Compound  Symmetry  Theory  Heat of formation [eV per atom]
Bi2ZnF12  R-3, rhombohedral  r²SCAN+rVV10  -2.14
Cu2TiTe4  P-3m1, trigonal  r²SCAN+D4  -0.39